DFT results

NV⁻ in diamond at (−1.5, +1.5, 0)% strain, 0.685% ¹³C by r2SCAN with core polarisation -> Fermi contact interaction for carbon-13 at C1 152 MHz